Calculations on an N dangling bond (backed by two Si) with added CH3 near the interface of Si4O5N2 on Si(001) (4.5 Å into the a-Si4O5N2 from interface 2) with DFT-HSE06 (remark: one site in one model) yield a net spin moment (charge state 0) of 0.00 μB.

With DFT-HSE06, we obtain for N on O's site with added H near the interface of amorphous Al2O3 on amorphous InGaZnO4 (6.6 Å into the amorphous InGaZnO4 from interface 2) (remark: one site in one model; the passivant doesn't stay bonded at the defect) a net spin moment (charge state 0) of 0.00 μB.

With DFT-HSE06, we obtain for O on N's site with added H near the interface of pseudomorphic Al0.25Ga0.75N on GaN(0001) (3.4 Å into the Al0.25Ga0.75N from interface 1, the Ga face, (0001), of GaN against Al0.25Ga0.75N) (remark: one site in one model; its depth differs with its charge) a net spin moment (charge state +2) of 0.00 μB.

Calculations on the H interstitial near the SiO2/4H-SiC(11-20) interface (1.8 Å deep in the amorphous SiO2 measured from interface #1, number of O bonds 1 for charge +1 e and 1 for charge -1 e) with DFT-HSE06 (remark: one site in one model; its rebonding leaves an atom further out short of a bond; the defect moves or rebonds away from this site; its depth differs with its charge) yield a net spin moment (charge state +1) of 0.00 μB, a length of the H atom's shortest bond, to O (charge state +1) of 0.962 Å and an intrinsic atomic orbital (IAO) charge of the H atom (charge state +1) of 0.41 e.

Calculations on defect complex of N_O and H near the interface of amorphous SiO2 on amorphous InGaZnO4 (3.0 Å into the a-InGaZnO4 from interface 1) with DFT-HSE06 (remark: one site in one model; its depth differs with its charge) yield a net spin moment (charge state +4) of 0.00 μB.

Calculations on a Ga dangling bond with As, As, O back bonds plus an extra Cl, near the interface of Al2O3 and cation-terminated In0.5Ga0.5As(001) (site in In0.5Ga0.5As, distance to interface 2 = 0.3 Å, lower (001) face terminated by cations, next to Al2O3) with DFT-HSE06 (remark: one site in one model) yield a net spin moment (charge state -2) of 0.00 μB, a length of the Cl atom's shortest bond, to Ga (charge state -2) of 2.389 Å and an intrinsic atomic orbital (IAO) charge of the Cl atom (charge state -2) of -0.27 e.

Calculations on an O vacancy near the interface of a Hf0.5Zr0.5O2 and SiO2 bilayer on Si(001), Hf0.5Zr0.5O2 outermost (in the a-Hf0.5Zr0.5O2 film, 1.7 Å past its first interface with SiO2 (interface 2 of the stack), site's bonded neighbours: 3 Hf) with DFT-HSE06 (remark: one site in one model) yield a net spin moment (charge state +1) of 1 μB, a shortest distance across the vacancy, Hf-Hf (charge state +1) of 3.32 Å and a largest Hirshfeld spin of one atom, on Hf (charge state +1) of 0.29 μB.

With DFT-HSE06, we obtain for O_i point defect near the interface of a-HfO2 on a-In2O3 (in amorphous In2O3, 1.0 Å from interface 1, coordinated by 1 Hf and 2 In in charge state +2 and by 2 Hf and 2 In in charge state -2) (remark: one site in one model; the defect moves or rebonds away from this site; its depth differs with its charge) a net spin moment (charge state -1) of 1 μB, a length of the O atom's shortest bond, to Hf (charge state -1) of 2.117 Å, an intrinsic atomic orbital (IAO) charge of the O atom (charge state -1) of -0.80 e and a largest Hirshfeld spin of one atom, on O (charge state -1) of 0.45 μB.